Within LAK on r²SCAN geometries, a Zn atom (neighbours O at 1.95, 2.02, 2.04 and 2.24 Å; H at 1.82 Å; nearest metal In at 2.93 Å; 1.82 Å from the defect) at an O vacancy holding two H (charge 0; as two H on metals; the missing O was bonded to 2 In, 1 Ga and 1 Zn; nearest metals In at 2.1 Å, Zn at 2.2 Å, Ga at 2.3 Å, In at 2.6 Å and Zn at 3.0 Å) in glassy InGaZnO4 (remark: such values missed their lab check; a learned potential made the glass) is found to have a quadrupole coupling C_Q of ⁶⁷Zn of -13.6 MHz and a field-gradient asymmetry η of 0.84.